Simulation summary

a-In-Ga-O (cation ratio In:Ga = 2:1), In atom (bonded to 6 O at 2.07 to 2.55 Å), undefected host, quenched structure no. 7 by LAK on r2SCAN geometries (remark: such values missed their lab check, which had only other elements; a learned potential made the glass) -> nuclear quadrupole interaction constant C_Q(¹¹⁵In) -279 MHz
a-In-Zn-O (cation ratio In:Zn = 1:3), In atom (bonded to 5 O; 2.91 Å from the defect) at interstitial H (charge +1; as a hydroxyl; nearest metals Zn at 2.3 Å, Zn at 2.5 Å, In at 2.6 Å, In at 2.9 Å and Zn at 2.9 Å) by LAK on r2SCAN geometries (remark: such values missed their lab check, which had only other elements; a learned potential made the glass; includes a lasting rearrangement of the glass) -> nuclear quadrupole interaction constant C_Q(¹¹⁵In) 241 MHz
a-In-Zn-O (cation ratio In:Zn = 2:1), In atom (bonded to 5 O and 1 H; to 6 O without the defect; 2.02 Å from the defect) at an O vacancy holding one H (charge +1; as H on metal; the missing O was bonded to 3 In; nearest metals In at 2.0 Å, In at 2.3 Å, In at 3.4 Å, In at 3.6 Å and In at 3.8 Å) by HSE06 on r2SCAN geometries (remark: such values missed their lab check, which had only other elements; a learned potential made the glass) -> nuclear quadrupole interaction constant C_Q(¹¹⁵In) -137 MHz
amorphous indium gallium zinc oxide with an atomic ratio of In:Ga:Zn = 3:2:1, In atom (bonded to 5 O; 3.53 Å from the defect) at an O vacancy (charge +2; the missing O was bonded to 1 In and 2 Ga; nearest metals Ga at 1.7 Å, In at 2.4 Å, Ga at 2.9 Å, Ga at 3.0 Å and In at 3.4 Å) by DFT (r2SCAN) (remark: such values missed their lab check, which had only other elements; a learned potential made the glass; includes a lasting rearrangement of the glass) -> nuclear quadrupole interaction constant C_Q(¹¹⁵In) -318 MHz, asymmetry parameter η of the electric field gradient tensor 0.13
a-In-Zn-O (cation ratio In:Zn = 5:1), In atom (bonded to 5 O; 2.44 Å from the defect) at interstitial H (charge +1; as a hydroxyl; nearest metals In at 2.4 Å, In at 2.6 Å, Zn at 2.8 Å, In at 2.8 Å and In at 2.8 Å) by HSE06 on r2SCAN geometries (remark: such values missed their lab check, which had only other elements; a learned potential made the glass) -> nuclear quadrupole interaction constant C_Q(¹¹⁵In) 210 MHz
amorphous indium gallium zinc oxide with an atomic ratio of In:Ga:Zn = 4:1:1, In atom (with a share of the trapped electrons; neighbours O at 2.10, 2.16, 2.21 and 2.27 Å; nearest metal Ga at 2.73 Å; 1.8 Å from the defect) at an O vacancy (charge 0; the missing O was bonded to 2 In and 1 Ga; nearest metals Ga at 1.6 Å, In at 1.8 Å, In at 2.5 Å, In at 3.3 Å and In at 3.5 Å) by LAK on r2SCAN geometries (remark: such values missed their lab check, which had only other elements; a learned potential made the glass) -> nuclear quadrupole interaction constant C_Q(¹¹⁵In) 160 MHz, asymmetry parameter η of the electric field gradient tensor 0.82
amorphous indium gallium zinc oxide with an atomic ratio of In:Ga:Zn = 2:1:2, In atom (bonded to 5 O at 2.08 to 2.30 Å), undefected host, quenched structure no. 5 by r2SCAN with semicore states (remark: such values missed their lab check, which had only other elements; a learned potential made the glass) -> nuclear quadrupole interaction constant C_Q(¹¹⁵In) 264 MHz
amorphous indium gallium zinc oxide with an atomic ratio of In:Ga:Zn = 3:1:1, In atom (bonded to 5 O; 3.61 Å from the defect) at an O vacancy with one H 3.9 Å away (charge +1; as H on metal; the missing O was bonded to 1 In and 3 Zn; the metals nearest to the vacant site are Zn at 2.0 Å, Zn at 2.1 Å, Zn at 2.4 Å, In at 2.5 Å and In at 3.0 Å) by LAK on r2SCAN geometries (remark: such values missed their lab check, which had only other elements; a learned potential made the glass) -> nuclear quadrupole interaction constant C_Q(¹¹⁵In) 233 MHz